Computed values

(100) half-Heusler MnNiSb surface in F-43m, #216, terminated by a half layer of Ni over MnSb by DFT-r2SCAN => WF 4.07 eV
(01-1) (O₂)PdF₅ surface in P1, #1, terminated by F over F and O₂Pd by r²SCAN+rVV10 => WF 8.96 eV
(101) ThGeSe surface in I4/mmm, #139, terminated by a half layer of Ge over Se by DFT-r2SCAN => WF 4.36 eV
(001) Fe₄AlSi₃ surface in P4/mmm, #123, terminated by a half layer of AlSi over 2 Fe by DFT-r2SCAN => WF 4.35 eV
(100) Mn₂FeGe surface in F-43m, #216, terminated by MnFe over MnGe by DFT-r2SCAN => WF 3.91 eV
(101) ThAu₂Si₂ surface in I4/mmm, #139, terminated by Au over Si by DFT-r2SCAN => WF 4.66 eV
Ti3SiC in Cmcm, (001) surface, ending in TiSi over Ti by DFT-r2SCAN => WF 4.06 eV
(100) cubic BaVO₃ surface, terminated by VO₂ over BaO by DFT-r2SCAN => WF 4.91 eV